Simulation summary

With r2SCAN with HSE06's opening, we obtain for a-SiO₂/largely crystalline HfO₂ with a dipole layer of mixed oxide, 75% Sn plus 25% La (remark: a learned potential made the glass) a calculated slab Eg of 3.803 eV.

Calculations on a-SiO₂/largely crystalline HfO₂ with a dipole layer of mixed oxide, 75% W plus 25% Lu with r2SCAN with HSE06's opening (remark: a learned potential made the glass) yield a calculated slab Eg of 3.758 eV.

With r2SCAN with HSE06's opening, we obtain for amorphous SiO2/largely crystalline HfO2 with an oxide layer of 50% Ga and 50% Po (remark: a learned potential made the glass) a calculated slab Eg of 4.015 eV.

With r2SCAN with HSE06's opening, we obtain for amorphous SiO₂/largely crystalline HfO₂ with a layer of Ca-Nb oxide containing 50% Ca and 50% Nb at a coverage of 3.6×10¹⁴ cations/cm² (remark: a learned potential made the glass; this method failed its lab check) a calculated slab Eg of 4.455 eV.